Computed values

GaSbS₃ (#14) / r2SCAN+rVV10 / CBM effective mass: 0.97 mₑ
NaBr3 (Pnma) / r2SCAN+rVV10 / CBM effective mass: 5.20 mₑ
MnIn₂PuO₈ (#65) / r2SCAN / CBM effective mass: 1.90 mₑ
Tl₃BiF₆ (#12) / r2SCAN / CBM effective mass: 0.80 mₑ